## amorphous Ga-Zn oxide (Ga:Zn = 5:1), Ga atom (bonded to 4 O at 1.80 to 1.90 Å), defect-free, quenched sample 6
r2SCAN with semicore states results
remark: such values missed their lab check; a learned potential made the glass; the sign means little, as η is near 1
⁷¹Ga C_Q: -12.9 MHz

## indium gallium oxide (amorphous, 1 In per 2 Ga), Ga atom (bonded to 5 O at 1.87 to 2.03 Å), quenched sample no. 7, free of defects
LAK on r2SCAN geometries results
remark: such values missed their lab check; a learned potential made the glass
⁷¹Ga C_Q: 11.5 MHz